With HSE06, we obtain for Cu on Hf's site in HfZrO4 [Pc] (polar orthorhombic phase, Hf and Zr in alternate (001) planes, charge -1, spin 1, about C1 symmetry, nucleus: Hf with 7 O at 2.03 to 2.32 Å, 3.71 Å from the atom with the most spin) (remark: hardly checked against measurements for such a metal; the isotropic part lacks core polarization) a ¹⁷⁷Hf principal hyperfine coupling constant (smallest in magnitude) of 1.04 MHz, a principal component of A(¹⁷⁷Hf) with the second-largest magnitude of 1.16 MHz and a ¹⁷⁷Hf HFC principal value Aii (greatest in magnitude) of 2.84 MHz. Calculations on a substitutional Al impurity at the Hf site neighboring H in an interstitial position in monoclinic HfO2 [P2_1/c, No. 14] (charge -1, spin 1/2, about C1 symmetry, nucleus: Hf with 7 O at 2.05 to 2.24 Å, 3.43 Å from the atom with the most spin) with HSE06 (remark: hardly checked against measurements for such a metal; this charge is never the stable one; the orbital term is left out, and may be large; the isotropic part lacks core polarization) yield a ¹⁷⁷Hf principal hyperfine coupling constant (smallest in magnitude) of 18.2 MHz, a principal component of A(¹⁷⁷Hf) with the second-largest magnitude of 21.0 MHz and a ¹⁷⁷Hf HFC principal value Aii (greatest in magnitude) of 21.4 MHz.